First-principles data

Calculations on W on Ga's site with added H near the interface of amorphous SiO2 on β-Ga2O3(-201) (2.6 Å into the β-Ga2O3 from interface 1) with DFT-r2SCAN (remark: one site in one model; this method missed its lab check) yield an O–H bond length in charge state +3 of 1.011 angstrom, a ν̃_harm(O-H), charge state +3 of 2834 cm^-1, an anharmonic O-H stretch vibration wavenumber, q = +3 of 2344 cm^-1, a harmonic ω(O-D) at charge state +3 of 2063 cm^-1 and a ν_anh(O-D), charge +3 of 1816 cm^-1.